DFT results

formula & symmetry & system & functional & remark & result \\
\hline
aminated (001) surface of monoclinic HfO2 with 3.8 bridging NH2 and 3.8 bridging OH groups per nm² & - & O atom (in ClMoO2; bonded to Mo, and to Hf of the surface) of the adsorbed product of the step N-H* + MoO2Cl2 → N-MoO2Cl* + HCl, adsorption density 0.95 nm⁻² & HSE06 ΔSCF on r2SCAN+rVV10 geometries & its lab check passed, but had no case like this; the surface is metastable, as it has a lower form; the product may have lower forms & core-level O 1s binding energy (from the vacuum level of the adsorbate-free surface, calibrated to one measured line) 534.80 eV; core-level O 1s binding-energy shift (relative to the substrate's own line) 0.11 eV \\
polar orthorhombic (Pca2_1) HfO2, Gd on 12.5% of cation sites, Ce on 6.25% of cation sites, compensating O vacancies on 3.12% of O sites & - & σ = 0, single SQS configuration, Hf26Gd4Ce2O62 & r²SCAN & not checked against measurements; the polar phase is strongly distorted & Hill bulk modulus 207 GPa; Hill shear modulus 87 GPa \\
gaseous NbO & - & name: niobium monoxide & CCSD(T)//ωB97X-D3(BJ) & - & adiabatic ionization energy 7.18 eV \\
amorphous InGaZnO4 of low density (5.24 g/cm³) & - & O atom (neighbours Ga at 1.87 Å (which has 4 O), Zn at 1.96 Å (4 O), In at 2.04 Å (5 O)), defect-free, quenched sample 3, 1 eV broadening, energy scale calibrated to ZnO's measured peak & r2SCAN with a full core hole & such values missed their lab check; a learned potential made the glass & onset of the O K-edge absorption (where the cross-section reaches 0.25 Mb) 532.03 eV; centroid of the O K-edge absorption (over 528 to 548 eV) 538.34 eV; peak energy of the O K-edge absorption (1st of 3 peaks) 533.8 eV; peak energy of the O K-edge absorption (2nd of 3 peaks) 536.2 eV; peak energy of the O K-edge absorption (3rd of 3 peaks) 545.9 eV \\
gas-phase dissociation ReMe3 → ReMe2 + CH3 & - & - & ωB97M-V//ωB97X-D3(BJ) & not checked against measurements & bond dissociation energy at 0 K 2.53 eV \\
reaction TiI4* + SiI3* → TiI3* + SiI4* on the Si-terminated C54-TiSi2(111) surface & - & - & RPBE//rev-vdW-DF2 & close to its periodic image, so may depend on the cell's size & activation barrier from the separately adsorbed reactants 0.88 eV \\
N in place of O at the 180° domain wall on (100) in polar orthorhombic (Pca21) HfO2 & - & with the tetragonal pattern kept and the polar layers in register, charge -1, defect at (0.25, 0.25, 0.25) of the non-polar parent's cell, 4-fold O site, one defect per 51 Å² of wall & r2SCAN+rVV10 & not checked against measurements; the fixed cell favours places midway through a step; uncorrected for its images' field, which can attract the wall & binding energy to the wall (positive if they attract) 0.103 eV \\
adsorbate-free Mo(110) & - & N atom (in C2H6N; bonded to 2 C, and to 2 Mo of the surface) of the adsorbed product of the step Hf(NMe2)4 → Hf(NMe2)3* + NMe2*, adsorption density 0.89 nm⁻² & r2SCAN+rVV10 & the product may have lower forms & bond length N-C 1.47 Å; shortest bond length N-Mo (to the surface) 2.18 Å; longest bond length N-Mo (to the surface) 2.26 Å; height above the adsorbate-free surface's top heavy atom 1.9 Å \\
β-Ga2O3 (space group C2/m) doped with 6.3×10²⁰ cm⁻³ Mo substituting for 1.67% of the Ga & - & periodic array of neutral dopants, site beside 6 O, at the undoped r2SCAN lattice, site symmetry m & r²SCAN & not checked against measurements & mean nearest-neighbor distance of Mo 2.100 Å; shortest nearest-neighbor distance of Mo 2.069 Å; longest nearest-neighbor distance of Mo 2.139 Å; displacement of Mo from the lattice site 0.03 Å; magnetic moment per dopant 3 μB; mean nearest-neighbor distance of the replaced atom in the undoped host 1.998 Å \\
silicon & - & Ta_i, charge 0, spin 1/2, about C3v symmetry, nucleus: Si with 4 Si at 2.32 to 2.48 Å and 1 Ta at 2.46 Å, 2.46 Å from the atom with the most spin, mean of 3 alike & r2SCAN on HSE06 geometries & sensitive to the k-mesh; the isotropic part lacks core polarization & isotropic ²⁹Si hyperfine coupling a 5.66 MHz; axial ²⁹Si hyperfine coupling b (A∥ = a + 2b) -0.16 MHz \\
*RuF4 → *RuF3 + *F on RuAl(100) (Al-terminated) & - & - & rev-vdW-DF2 & this method missed its lab check; further bonds break past the saddle & activation barrier from the adsorbed reactant 0.64 eV \\
gallium nitride & P63mc & Ni replacing Ga at a mixed edge–screw threading dislocation with an a+c Burgers vector, 1/3⟨11-23⟩(1-100) slip system, dislocation line along [0001], lowest-energy core configuration found, 1 defect per 10.4 Å of dislocation length & r²SCAN & this method missed its lab check in Si; may not be converged with the cell's size; the clean core glided as it trapped holes & binding energy to the dislocation (positive if they attract, Fermi level 0.5 eV above the valence band) 1.51 eV; binding energy to the dislocation (positive if they attract, Fermi level 1.99 eV above the valence band) 1.56 eV \\